DFT (r2SCAN) gives the (0001) surface of PdNi₂Sn₄ (R3̄m) (8.9 Å thick) a work function of 4.0 eV.
DFT (r2SCAN) gives a (001) slab of LaCoGe₂ (film thickness ~8 Å) a work function of 3.9 eV.
DFT-LDA gives the neutral Zr vacancy in a sheet of zirconium tritelluride (32 atoms/cell) a work function of 5.2 eV.
optB88-vdW gives the (1 1 0) surface of Mg₅Ni (P4/mmm) (6.6 Å thick) a work function of 3.8 eV.
hybrid DFT (HSE06) gives the (0 0 1) surface of Ni₄InSn₆ (I4̄2m) (14.1 Å thick) a work function of 4.6 eV.
hybrid DFT (HSE06) gives the (111) surface of L12 Pt3Sn (Pm-3m) (9.3 Å film) a work function of 5.3 eV.
vdW-DF-cx predicts that the (112̄0) surface of La₂Zr₃Zn₂ (R3m) (5.1 Å thick) has a work function of 2.4 eV.
DFT (PBEsol) predicts that the (1 0 0) surface of Hf₅RhSb₂ (I4/mcm) (10.9 Å thick) has a work function of 4.2 eV.
DFT (r2SCAN) predicts that a (010) slab of Mg₃In₂Ga (t_film ≈ 14 Å, surface ∥ parent {110}_tet, Ge replacing the outermost Ga) has a work function of 3.8 eV.
hybrid DFT (HSE06) predicts that a (100) slab of MgPt₂In (t_film ≈ 8 Å, surface ∥ parent {110}_tet, Al replacing the outermost In) has a work function of 4.2 eV.
hybrid DFT (HSE06) predicts that a (101) slab of CaY₄Pt₅ (roughly 10 Å in thickness, a {510} face of the cubic parent, outermost platinum substituted with gold) has a work function of 3.6 eV.
hybrid DFT (HSE06) gives the (110) surface of HfZr3CN3 (P4mm) (9.1 Å film) a work function of 2.2 eV.
DFT (PBEsol) gives the (001) surface of La2NiS (Cmcm) (4.1 Å film) a work function of 2.6 eV.
DFT (r2SCAN) gives the (1 0 0) surface of La₂NiAl₄Ge₂ (I4/mmm) (8.5 Å thick) a work function of 3.5 eV.
HSE12 gives a (001) film of Au3Ga2Al (about 10 Å thick ({001} on the underlying tetragonal axes), with Pt for the outermost Au) a work function of 4.6 eV.
rVV10 predicts that the (1 1 0) surface of Zr₄CN₃ (P4/mmm) (9.2 Å thick) has a work function of 2.7 eV.